First-principles data

formula, case, functional, remark, result
"Mo(110), with half a layer of O in threefold hollows (2×1)", "surface Mo atom (bonded to O, H and 10 Mo; 1.2 Å below the adsorbate-free surface's top heavy atom; one of 2 alike) beside reacted SiH2(NHtBu)2 (split into C8H21N2Si (on O) and H (on Mo)), coverage 0.55 per nm²", r2SCAN ΔSCF on r2SCAN+rVV10 geometries, "its lab check passed, but had no case like this; other products may be lower", "core-level Mo 3d5/2 binding energy (from the Fermi level, calibrated to one measured line) 227.99 eV; core-level Mo 3d5/2 binding-energy shift (relative to the substrate's own line) 0.10 eV; initial-state part of the Mo 3d5/2 shift (relative to the substrate's own line) 0.23 eV; final-state (screening) part of the Mo 3d5/2 shift (relative to the substrate's own line) -0.13 eV"
"hydroxylated monoclinic HfO2(001), with 7.6 bridging OH per nm²", "Mo atom (bonded to 2 O and 2 Cl, and to O of the surface) of intact adsorbed MoO2Cl2, coverage 0.95 per nm²", HSE06 ΔSCF on r2SCAN+rVV10 geometries, "its lab check passed, but had no case like this; its calibration, in a metal, may not carry over; less sure, as electrons probably drifted into a level that the hole pulls down; functionals disagree widely; less sure for a transition metal in a compound", "core-level Mo 3d5/2 binding energy (from the vacuum level of the adsorbate-free surface, calibrated to one measured line) 238.73 eV"
hydroxylated monoclinic ZrO2 (-111) facet with 4.5 μ-OH groups per nm², "Mo atom (bonded to O and 4 Cl, and to 2 O of the surface) of intact adsorbed MoOCl4, surface coverage 0.75 nm⁻²", HSE06 ΔSCF on r2SCAN+rVV10 geometries, "its lab check passed, but had no case like this; its calibration, in a metal, may not carry over; a bond of the surface opens; less sure, as electrons probably drifted into a level that the hole pulls down; functionals disagree widely; less sure for a transition metal in a compound", "core-level Mo 3d5/2 binding energy (from the vacuum level of the adsorbate-free surface, calibrated to one measured line) 238.31 eV"
"hydroxylated bixbyite In2O3(111), with 3.4 bridging OH per nm²", "Mo atom (in F5Mo; bonded to 5 F, and to O of the surface) of reacted MoF6 (split into F5MoO (with O from the slab, on In) and F (on In)), coverage 0.56 per nm²", r2SCAN ΔSCF on r2SCAN+rVV10 geometries, "its lab check passed, but had no case like this; its calibration, in a metal, may not carry over; other products may be lower; less sure, as electrons probably drifted into a level that the hole pulls down; functionals disagree widely; less sure for a transition metal in a compound", "core-level Mo 3d5/2 binding energy (from the vacuum level of the adsorbate-free surface, calibrated to one measured line) 237.86 eV"
fluorinated anatase TiO2(101) slab with F densities of 5.2 nm⁻² (terminal) and 5.2 nm⁻² (bridging), "Mo atom (in Cl2MoO2; bonded to 2 O and 2 Cl, and to 2 F of the surface) of reacted MoO2Cl2 (turned into Cl2FMoO2 (with F from the slab, on F and Ti)), surface coverage 0.86 nm⁻²", PBEsol ΔSCF on r2SCAN+rVV10 geometries, "its lab check passed, but had no case like this; its calibration, in a metal, may not carry over; other products may be lower; less sure, as electrons probably drifted into a level that the hole pulls down; functionals disagree widely; less sure for a transition metal in a compound", "core-level Mo 3d5/2 binding energy (from the vacuum level of the adsorbate-free surface, calibrated to one measured line) 239.28 eV"
clean Co(0001), "Mo atom (in ClMoO2; bonded to 2 O and Cl, and to Co of the surface) of the adsorbed product of the step MoO2Cl2 → MoO2Cl* + Cl*, surface coverage 1.19 nm⁻²", r2SCAN ΔSCF on r2SCAN+rVV10 geometries, "its lab check passed, but had no case like this; its calibration, in a metal, may not carry over; the product may have lower forms; less sure for a transition metal in a compound", "core-level Mo 3d5/2 binding energy (from the Fermi level, calibrated to one measured line) 229.28 eV"
a-Al2O3 between two Mo(110) contacts (6.2 extra O/nm²), Mo atom (bonded to 1 H at 1.89 Å and 8 Mo at 2.62 to 3.19 Å; bonded to the added H; in the electrode's outer plane) at H on O's site (1.0 Å outside the electrode's outer plane) in a stack, LAK ΔSCF on r2SCAN geometries, "atoms' shifts narrowly missed their lab check; one small model of the interface; the stack has a lower, rebuilt form", "core-level Mo 3d5/2 binding energy (from the Fermi level, calibrated to one measured line) 228.05 eV; core-level Mo 3d binding-energy shift (relative to the mean line inside the electrode without the defect) -0.07 eV"
clean Ru(0001), "Mo atom (bonded to 4 N, and to Ru of the surface) of intact adsorbed Mo(NtBu)2(NMe2)2, surface coverage 0.63 nm⁻²", r2SCAN ΔSCF on r2SCAN+rVV10 geometries, "its lab check passed, but had no case like this; partly dissociated, with a bond stretched by over 18%; its calibration, in a metal, may not carry over; less sure for a transition metal in a compound", "core-level Mo 3d5/2 binding energy (from the Fermi level, calibrated to one measured line) 228.80 eV"
bare CoSi2(111) slab whose topmost trilayer is Si–Co–Si, "Mo atom (bonded to 5 Cl, and to Si and Co of the surface) of intact adsorbed MoCl5, surface coverage 0.91 nm⁻²", PBEsol ΔSCF on r2SCAN+rVV10 geometries, "its lab check passed, but had no case like this; its calibration, in a metal, may not carry over; at best metastable, as a reacted form is lower; about the mean of a spin-split line; less sure for a transition metal in a compound", "core-level Mo 3d5/2 binding energy (from the Fermi level, calibrated to one measured line) 228.17 eV"
OH-terminated MgO(111) with a bridging OH density of 13.1 nm⁻², "Mo atom (bonded to 2 O and 2 Cl, and to O of the surface) of intact adsorbed MoO2Cl2, surface coverage 1.09 nm⁻²", r2SCAN ΔSCF on r2SCAN+rVV10 geometries, "its lab check passed, but had no case like this; its calibration, in a metal, may not carry over; a bond of the surface opens; less sure, as electrons probably drifted into a level that the hole pulls down; functionals disagree widely; less sure for a transition metal in a compound", "core-level Mo 3d5/2 binding energy (from the vacuum level of the adsorbate-free surface, calibrated to one measured line) 235.19 eV"
"AlN(10-10), with one F on each top Al and one H on each top N", "Mo atom (bonded to 2 O and 2 Cl, and to 2 F of the surface) of intact adsorbed MoO2Cl2, coverage 1.08 per nm²", PBEsol ΔSCF on r2SCAN+rVV10 geometries, "its lab check passed, but had no case like this; its calibration, in a metal, may not carry over; functionals disagree widely; less sure for a transition metal in a compound", "core-level Mo 3d5/2 binding energy (from the vacuum level of the adsorbate-free surface, calibrated to one measured line) 238.01 eV"
clean Ta(110), "Mo atom (in C5MoO5; bonded to 5 C, and to 2 Ta of the surface) of the adsorbed product of the step Mo(CO)6 → Mo(CO)5* + CO*, surface coverage 0.81 nm⁻²", PBEsol ΔSCF on r2SCAN+rVV10 geometries, "its lab check passed, but had no case like this; its calibration, in a metal, may not carry over; the product may have lower forms; less sure for a transition metal in a compound", "core-level Mo 3d5/2 binding energy (from the Fermi level, calibrated to one measured line) 227.81 eV"
clean Cu(110), "Mo atom (in Cl4Mo; bonded to 4 Cl, and to 5 Cu of the surface) of the adsorbed product of the step MoCl5 → MoCl4* + Cl*, surface coverage 0.93 nm⁻²", PBEsol ΔSCF on r2SCAN+rVV10 geometries, "its lab check passed, but had no case like this; its calibration, in a metal, may not carry over; the product may have lower forms; about the mean of a spin-split line; less sure for a transition metal in a compound", "core-level Mo 3d5/2 binding energy (from the Fermi level, calibrated to one measured line) 228.06 eV"